Relaxed structures from a DFT study of P on Ge's site next to a vacancy of O in GeO2 (P3121)

They can include metastable forms, forms that only their symmetry keeps from distorting, and reference structures, such as a clean host or a free molecule. Many lattices were held, and may come from another functional. Learned potentials proposed many of the starting structures, and made any amorphous part.

A supercell with the defect (41 Ge, 83 O and 1 P atoms, charge -1), relaxed in r2SCAN:
125
Lattice="-2.4936 4.3191 -11.3491 12.4682 -4.3191 0 -9.9746 -8.6383 0" pbc="T T T"
Ge -3.586 -6.28 -11.308
Ge 1.471 -6.277 -11.323
Ge -6.108 -1.943 -11.317
Ge -3.618 2.359 -11.328
O -9.322 -4.761 -11.012
O 0.838 -4.709 -10.861
O -1.777 -0.403 -10.875
O -6.588 -0.314 -10.907
O -4.229 -4.727 -10.838
O 3.229 -0.373 -10.847
O 8.256 -0.401 -10.806
O -1.178 -2.988 -10.071
O -6.305 -3.055 -9.984
O 3.717 -2.999 -10.006
O 1.191 1.322 -9.971
O -3.652 -7.281 -9.865
O 1.277 -7.34 -9.948
O -3.783 1.295 -9.947
Ge 4.748 -4.362 -9.562
Ge -10.118 -4.353 -9.485
Ge -0.161 -4.288 -9.49
Ge -2.749 -0.034 -9.46
Ge 2.24 0.02 -9.454
Ge -5.239 -4.318 -9.449
Ge 7.356 0.038 -9.361
O 3.873 -5.809 -9.296
O -6.222 -5.689 -8.983
O -1.272 3.004 -8.997
O -1.143 -5.619 -8.899
O -3.799 -1.323 -8.928
O 1.219 -1.307 -8.933
O 6.265 -1.211 -8.814
O -9.008 -4.043 -8.218
O -4.201 -3.95 -8.078
O 0.766 -3.897 -8.058
O 5.7 -3.921 -8.136
O -1.732 0.38 -8.09
O -1.499 -8.213 -8.045
O 3.211 0.395 -8.044
Ge -6.13 -6.687 -7.55
Ge 3.733 -6.6 -7.568
Ge -1.122 1.954 -7.609
Ge -0.983 -6.633 -7.481
Ge -3.665 -2.376 -7.527
Ge 1.402 -2.358 -7.539
Ge 6.34 -2.42 -7.543
O -6.886 -2.666 -7.201
O -1.98 -2.587 -7.062
O -4.482 -6.969 -7.025
O 3.035 -2.67 -7.012
O 8.002 -2.7 -7.045
O 0.511 1.661 -7.046
O 0.676 -6.707 -6.775
O 0.515 -10.332 -6.222
O -1.964 -6.056 -6.156
O -6.978 -5.996 -6.176
O 0.538 -1.764 -6.124
O 5.526 -1.841 -6.096
O -4.476 -1.714 -6.122
Ge 6.273 -6.328 -5.773
Ge -3.625 -6.286 -5.661
Ge -8.647 -6.224 -5.688
Ge 8.845 -1.964 -5.697
Ge -1.147 -1.913 -5.68
Ge 3.875 -2.096 -5.576
P 1.169 -6.283 -5.326
O -1.809 -9.058 -5.228
O 3.109 -9.015 -5.219
O 5.576 -4.831 -5.152
O -4.2 -4.709 -5.173
O -1.728 -0.347 -5.165
O 2.606 -6.05 -5.056
O 0.323 -5.004 -5.051
O 3.259 -0.51 -5.142
O 0.736 -7.497 -4.397
O -8.733 -7.309 -4.301
O -3.777 -7.345 -4.27
O -6.318 -3.033 -4.322
O -1.38 -2.949 -4.268
O 3.642 -3.16 -4.193
O 8.734 -2.954 -4.249
Ge 2.122 -8.529 -3.853
Ge -2.747 -8.677 -3.793
Ge -5.248 -4.307 -3.815
Ge 9.755 -4.285 -3.756
Ge 2.258 -0.003 -3.798
Ge 4.638 -4.544 -3.684
Ge -0.486 -4.294 -3.643
O -6.222 -5.679 -3.339
O 8.715 -5.594 -3.26
O 6.213 -1.351 -3.26
O 1.183 -1.281 -3.258
O 1.236 -9.892 -3.215
O -1.538 -5.548 -3.068
O 3.146 -7.868 -2.612
O 0.737 -3.931 -2.453
O -6.674 -8.274 -2.435
O -1.701 -8.298 -2.432
O 5.792 -3.987 -2.43
O -4.266 -3.896 -2.418
O 10.782 -3.896 -2.387
Ge 3.917 -6.351 -2.144
Ge 1.426 -10.983 -1.857
Ge -6.048 -6.718 -1.937
Ge -3.637 -2.357 -1.884
Ge 1.365 -2.38 -1.907
Ge 6.388 -2.445 -1.894
Ge -1.165 -6.75 -1.829
O 0.545 -6.888 -1.479
O 3.083 -11.221 -1.371
O -4.39 -6.915 -1.411
O 5.444 -6.901 -1.421
O 3.013 -2.704 -1.423
O -1.974 -2.61 -1.378
O 8.037 -2.671 -1.327
O 3.013 -5.805 -0.702
O -6.897 -5.996 -0.592
O 0.564 -10.339 -0.47
O 7.982 -5.996 -0.514
O 5.518 -1.764 -0.528
O 0.526 -1.745 -0.508
O -1.907 -6.174 -0.364
Ge 1.424 -6.219 -0.104
Ge 3.852 -1.984 -0.052
Ge 6.31 -6.255 -0.043
